Simulation summary

crystal  case  functional  remark  isotropic ¹¹B hyperfine coupling constant [MHz]  b(¹¹B) (A∥ = a + 2b) [MHz]  ¹¹B nuclear quadrupole coupling eQV_zz/h [MHz]  integrated spin magnetization in the atom's Voronoi volume [electrons]
4H-silicon carbide  B–Be defect pair (B_{Si}–Be_{Si}), 4H polytype, charge 0, spin 1/2, on the hexagonal site of Si and the hexagonal site of Si, about C1 symmetry, nucleus: B with 4 C at 1.60 to 1.91 Å, part of the defect, 3.54 Å from the atom with the most spin  PBEsol on HSE06 geometries  the cell is far too small for this state  -1.95  0.53  1.71  0.004
hexagonal boron nitride  Si–vacancy defect pair (Si_{B}–Vac_{N}), at the measured lattice, charge +1, spin 1/2, about C2 symmetry, nucleus: B with 3 N at 1.43 to 1.44 Å, 2.45 Å from the atom with the most spin, mean of 2 alike  PBEsol on HSE06 geometries  -  12.0  1.74  3.43  0.012
cubic diamond (carbon)  B–B defect pair (B_{C}–B_{C}), charge -1, spin 1/2, about D3d symmetry, nucleus: B with 3 C at 1.56 Å and 1 B at 1.77 Å, part of the defect and with the most spin, mean of 2 alike  PBEsol on HSE06 geometries  -  21.2  25.7  1.68  0.269